Simulation summary

When Cr replacing Zr in m-zirconia (q = -1, S = 3/2, approximately C1 symmetry) is calculated with HSE06, the net spin magnetization summed over all Cr sites is 2.89 electrons, the net spin magnetization summed over all O sites is 0.08 electrons and the net spin magnetization summed over all Zr sites is 0.03 electrons.